First-principles data

At the PBEsol at r2SCAN's lattice level, an O vacancy defect complexed with Ge-site Si in tetragonal germanium oxide (C2v-symmetric defect, net charge +2) shows a length of the shortest Si–O bond at the defect center of 1.667 Å.
At the HSE06 at r2SCAN's lattice level, O on P's site next to Si on Ga's site in zinc-blende GaP [F-43m] (charge 0, Cs symmetry) shows a bond length r(Si–O) at the defect centre (64-site cell, one-point Brillouin-zone sampling) of 1.617 Å.